First-principles data

SevenNet-0+D3(BJ) (machine-learned potential) run on monoclinic TeSe3O8 (Pm) finished: highest zone-center phonon frequency of the computed cell = 864.8 cm^-1
PET-OMat-S (machine-learned potential) run on delta-Ni2Al3 (P-3m1) finished: highest zone-center phonon frequency of the computed cell = 376.6 cm^-1
CHGNet 0.3.0 (machine-learned potential) run on tetragonal NiLaCa2Ba (P4/mmm) finished: highest zone-center phonon frequency of the computed cell = 146.9 cm^-1
hybrid DFT (HSE06) run on trigonal In5Tl3S4 (P3m1) finished: highest zone-center phonon frequency of the computed cell = 210.9 cm^-1, enthalpy of mixing ΔH_mix from the P-3m1 end members In2S and Tl2S = -10.39 meV atom⁻¹
DFT-LDA run on Mg3CdS4 (P-43m) finished: highest zone-center phonon frequency of the computed cell = 351.9 cm^-1
DFT (PBEsol) run on CsPbSb (P3m1) finished: highest zone-center phonon frequency of the computed cell = 133.8 cm^-1
BEEF-vdW run on rhombohedral NbTl2IO6 (R3m) finished: highest zone-center phonon frequency of the computed cell = 835.3 cm^-1
DFT (r2SCAN) run on triclinic ordered Sr0.5Ca1.5PbSnO6 (P1) finished: highest zone-center phonon frequency of the computed cell = 663.6 cm^-1, enthalpy of mixing ΔH_mix from the P21/c end members Sr2PbSnO6 and Ca2PbSnO6 = 6.464 meV atom⁻¹
DFT-LDA run on rhombohedral ordered Sn0.25Ge0.75O2 (R-3) finished: highest zone-center phonon frequency of the computed cell = 734.8 cm^-1
PET-OMat-S (machine-learned potential) run on RbVOBrCl3 (P1) (remark: doubtful: it relaxed to a cell whose proportions differ from the given one's by over 8%) finished: highest zone-center phonon frequency of the computed cell = 999.4 cm^-1, enthalpy of mixing ΔH_mix from the C2 end members RbVOBr4 and RbVOCl4 = 1.165 meV atom⁻¹
DFT (PBEsol) run on hexagonal SrO (P63/mmc) finished: highest zone-center phonon frequency of the computed cell = 470.1 cm^-1
GAM run on monoclinic Mg2SrBa2As4 (C2/m) finished: highest zone-center phonon frequency of the computed cell = 245.0 cm^-1, enthalpy of mixing ΔH_mix from the C2/m end members Ba3Mg2As4 and Sr3Mg2As4 = -12.39 meV atom⁻¹
PET-OMAD-S (machine-learned potential) run on orthorhombic AgIn3La2S8 (Imm2) finished: highest zone-center phonon frequency of the computed cell = 312.5 cm^-1, enthalpy of mixing ΔH_mix from the F-43m end members La5AgS8 and In5AgS8 = 52.44 meV atom⁻¹
r2SCAN+rVV10 run on Pb2SeS (P4mm) finished: highest zone-center phonon frequency of the computed cell = 210.0 cm^-1
SevenNet-l3i5 (machine-learned potential) run on SrCaAg4 (Cm) finished: highest zone-center phonon frequency of the computed cell = 143.6 cm^-1, enthalpy of mixing ΔH_mix from the Imma end members CaAg2 and SrAg2 = 6.688 meV atom⁻¹
DFT (PBEsol) run on orthorhombic ordered Ga0.75Al0.25Sb (Amm2) finished: highest zone-center phonon frequency of the computed cell = 319.9 cm^-1
hybrid DFT (HSE06) run on orthorhombic Al2MnNb (Imm2) finished: highest zone-center phonon frequency of the computed cell = 411.3 cm^-1
DFT (r2SCAN) run on tetragonal In2SeBr4 (I4/mmm) finished: highest zone-center phonon frequency of the computed cell = 159.3 cm^-1
DFT (r2SCAN) run on orthorhombic AlAgS2 (Pna21) finished: highest zone-center phonon frequency of the computed cell = 461.9 cm^-1
PET-OMat-S (machine-learned potential) run on tetragonal ordered PtAl0.5Ga0.5 (P4/mmm) finished: highest zone-center phonon frequency of the computed cell = 246.7 cm^-1
PET-OMAD-S (machine-learned potential) run on Mg4Ga4PN3 (I4mm) finished: highest zone-center phonon frequency of the computed cell = 711.1 cm^-1
DFT (PBEsol) run on tetragonal ordered Si0.25Ge0.75 (I-42d) finished: highest zone-center phonon frequency of the computed cell = 391.8 cm^-1
DFT (r2SCAN) run on tetragonal Ga2CoSe4 (I-42m), +1.5% biaxial strain in the (001) plane finished: highest zone-center phonon frequency of the computed cell = 282.0 cm^-1, largest single-site spin moment (m_max) = 2.390 μB, strain energy = 2.602 meV atom⁻¹, mean biaxial stress (tension positive) = 1.144 GPa
vdW-DF2 run on tetragonal SnCa2SrO (P4/mmm) finished: highest zone-center phonon frequency of the computed cell = 357.6 cm^-1